Calculated properties

Within DFT-LDA, a free-standing 2D crystal of ordered GaTe0.5S0.5 (space group P-3m1, #164) (4 layers) is found to have a calculated minimum direct band gap of 0.604 eV.